formula  symmetry  system  functional  remark  result  experiment
Al₅BN₆  R3, #146  neutral B interstitial, periodic cell with 48 atoms  optB86b-vdW  -  theoretical largest spacing between adjacent energy levels near the Fermi level 1.460 eV; theoretical occupied-unoccupied gap 0.891 eV  -
SiSn  P1  B substituting for Si (site 4 of 4), 1 in 16  r2SCAN meta-GGA  -  density of states N(E) averaged over approximately EF ± 0.4 eV 0.108 states/eV per atom  -
L12 Fe3Pt  Pm-3m  Mn substituting for Fe, 16.7% Mn  DFT (PBEsol)  -  mean dopant–neighbour distance over the 12 closest atoms 2.613 angstrom; ΔV/V (per-atom volumes) 2.053 %  -
anhydrite (anhydrous calcium sulfate)  -  -  PBEsol+D3(BJ)  doubtful: it includes the strain energy of another functional's geometry  E_form -2.4 eV per atom  formation enthalpy -342.4 kcal/mol (anhydrite, 298 K)
TiV₃Al₂C₂  P3m1, #156  (11-20)-oriented surface, 5.8 Å thick film  PET-OMat-S (machine-learned potential)  -  surface energy 2.6 J/m2  -
PtPdSi2  Pmc21  -  DFT (PBE)  -  lattice parameter a 3.558 angstrom; cell length b 6.085 angstrom; unit-cell edge length c 5.623 angstrom; density 9.757 g/cm3; mean nearest-neighbour distance 2.447 angstrom; minimum distance between any two atoms 2.428 angstrom  -
Ga4Te3S  P3m1  neutral S vacancy, 32-atom cell, from the pure elements  vdW-DF2  doubtful: it includes the strain energy of another functional's geometry  formation energy 2.7 eV  -
Sr₂Ni₂SiGe  Pmm2, #25  Al atom occupying a Ge lattice site, substitution level 1/4  DFT (PBEsol)  -  lattice parameter a 4.013 angstrom; cell length b 4.626 angstrom; unit-cell edge length c 6.932 angstrom; mean dopant–neighbour distance over the 3 closest atoms 2.395 angstrom; ΔV/V (per-atom volumes) 0.691 %  -
alpha-Ti  P63/mmc  neutral Ti vacancy, 36-atom cell  r2SCAN meta-GGA  -  density of states N(E) averaged over approximately EF ± 0.4 eV 1.097 states/eV per atom  -
BiSbSeTe₂  -  two-dimensional crystal  DFT (PBE)  -  ionization potential 5.2 eV  -
TaNbWC₃  Imm2, #44  -  PET-MAD-S 1.6 (machine-learned potential)  -  wavenumber of the lowest-lying optical phonon at the Brillouin zone centre (negative if imaginary) -38.88 cm⁻¹  -
ordered Hf₀.₅Zr₀.₅O₂  I4₁/a, #88  neutral Hf-site vacancy, periodic cell with 24 atoms  DFT-LDA  doubtful: the cell isn't fully relaxed  cell spin magnetic moment 2.215 μB; largest atomic spin magnetic moment 0.344 μB  -